Computed values

An In atom (bonded to 6 O; 3.08 Å from the defect) at interstitial H (charge -1; as a hydroxyl; nearest metals Ga at 2.3 Å, Ga at 2.5 Å, Zn at 2.8 Å, In at 2.9 Å and In at 3.0 Å) in amorphous InGaZnO₄ was studied in LAK on r²SCAN geometries (remark: such values missed their lab check, which had only other elements; a learned potential made the glass; it may ionize in a larger cell; metals trap two of the electrons, and in HSE06 such forms are almost never as stable as charge +1; includes a lasting rearrangement of the glass), where its nuclear quadrupole interaction constant C_Q(¹¹⁵In) equals -200 MHz.